According to r²SCAN, monoclinic Li$_{4}$Ca$_{2}$MgSi$_{2}$N$_{6}$ (C2/m) has a maximum polar-mode LO frequency ω$_{LO}$ of 932 cm^-1.

According to HSE06+SOC, triclinic Cu$_{2}$ZnSnSeS$_{3}$ (P1) has an intrinsic carrier concentration n$_{i}$ at T = 600 K of 3.1e+14 cm⁻³ and an intrinsic carrier concentration n$_{i}$ at T = 900 K of 3e+16 cm⁻³.